Crystal; Space group; System; Functional; Remark; Result
NiAl₃; R3̄m, No. 166; (112̄0) facet, 4.3 Å thick film; DFT (PBE); -; surface energy 1.29 J m⁻²
ordered Hf₀.₅Ti₀.₅Si; R3̄m, No. 166; -; DFT (r2SCAN); -; density of states within about 0.4 eV of the Fermi energy 0.222 states/eV per atom
Cd₂ZnSeTe₂; Imm2, No. 44; (010) facet, 8.8 Å thick film; PBE0@PBE; -; VBM depth below vacuum 6.08 eV
Ga₂AsI; Cm, No. 8; -; r2SCAN+D3(BJ); -; volume 28.6 Å³ per atom
HfZr₂N₃; P3̄m1, No. 164; neutral hafnium-on-zirconium antisite (site 2 of 2), relative to the pure elements, supercell of 36 atoms; MACE-MPA-0 (machine-learned potential); -; defect formation energy -0.19 eV
LiAg2Cd; Fm-3m; (110) surface, 9.4 Å film; PBE+D3; doubtful: it includes the strain energy of another functional's geometry; surface energy 1.18 J m⁻²
HfTe₂; Fd3̄m, No. 227; substitutional titanium impurity at the hafnium site, 1 out of 16; DFT (PBE); doubtful: it includes the strain energy of another functional's geometry; energy of substitution 0.49 eV
CuPt-ordered Ga₀.₅Al₀.₅As; R3m, No. 160; (112̄0) facet, 8.0 Å thick film; HSE06@PBE; -; EA 3.78 eV
W₂MoSi₆; Fmmm, No. 69; (100) facet, 6.8 Å thick film; DFT (PBE); -; "mean nearest-neighbour (NN) spacing 2.551 Å; height difference between the highest and lowest nuclei in the film 4.623 Å; closest atom–atom distance 2.522 Å"
ordered Sn₀.₅Ge₀.₅S; Pmc2₁, No. 26; -; DFT-LDA; -; formation energy -0.53 eV per atom
Y₂O₃; R3̄c, No. 167; (0001) facet, 7.5 Å thick film; PBE0@PBE; -; VBM depth below vacuum 5.82 eV
ordered Sc₀.₅Al₀.₅N; P4/mmm, No. 123; (110) facet, 4.3 Å thick film; DFT (PBE); -; surface energy 1.04 J m⁻²